{"formula": "symmetric Σ5 [001] tilt grain boundary on the (210) plane of CsCl-type NiAl containing Mn in place of Al", "case": "solute coverage 1.36 atoms/nm²", "xc": "DFT-r2SCAN", "d_min(Mn-Ni) [Å]": 2.49, "d_min(Mn-Al) [Å]": 2.85, "Bader charge of the Mn solute [e]": 0.58, "segregation-induced normal expansion of the grain boundary, relative to the undecorated boundary [Å]": 0.00, "magnetic moment of the Mn solute [μB]": 3.74}